DFT results

| compound | space group | system | method | remark | result |
|---|---|---|---|---|---|
| Ge$_4$Si$_{11}$C | Pm, #6 | - | DFT-PBEsol | - | DOS within ~0.4 eV of E$_F$ 0.089 states/eV per atom |
| SnSbAs$_2$ | R3m, #160 | substitutional cadmium on the antimony site, 1 out of 7 | DFT (LDA) | doubtful: the average over energy may be far from the value at the Fermi level itself, and can even change the other way | DOS within ~0.4 eV of E$_F$ 0.396 states/eV per atom |
| YSeF | P4/nmm | (101) surface, 10.1 Å film | DFT (LDA) | - | IP 4.68 eV |
| CsScCdBr$_6$ | P312, #149 | (11$\bar{2}$0) slab, film 10.5 angstroms in thickness | DFT-r2SCAN | doubtful: it includes the strain energy of another functional's geometry | surface energy per unit area 0.18 J m⁻² |